First-principles data

formula; space group; functional; volume [A^3/atom]
MgCdZn2Se3S; Cm; MACE-MPA-0 (machine-learned potential); 25.2